At the SevenNet-l3i5+D3(BJ) (machine-learned potential) level, tetragonal LaNaO6Zr2 in I-42m, No. 121 shows a formation energy of -3.18 eV per atom.
According to LDA, InGa2Sb2Bi in P3m1 (remark: doubtful: it includes the strain energy of another functional's geometry) has a formation energy of -0.05 eV per atom.
According to revTPSS, tetragonal BaFe2O6Zr in P4/mmm, No. 123 (remark: doubtful: it includes the strain energy of another functional's geometry) has a formation energy of -1.99 eV per atom.
According to PET-OMat-S (machine-learned potential), tetragonal BiGeInS4 in I-4m2, No. 119 has a formation energy of -0.25 eV per atom.
At the r2SCAN+D3(BJ) level, cubic LaTe2 (lanthanum ditelluride) in Pa-3, No. 205 shows a formation energy of -1.25 eV per atom.
At the PBE level, monoclinic Mn2MoP12 in C2/c, No. 15 shows a formation energy of -0.38 eV per atom.
At the PBEsol level, cubic CdLu2S4 in Fd-3m, No. 227 shows a formation energy of -1.70 eV per atom.
According to PBE, monoclinic GeSc2Se2Te2 in C2, No. 5 (C2 atomic arrangement) (remark: doubtful: it includes the strain energy of another functional's geometry) has a formation energy of -0.97 eV per atom.